- TaAg₃F₈ (C2/c): r2SCAN meta-GGA formation energy relative to the convex hull 0.0 meV/atom, cohesion energy 4.35 eV atom⁻¹, theoretical density 6.64 g/cm^3, ΔHf (incl. SOC) -2.378 eV atom⁻¹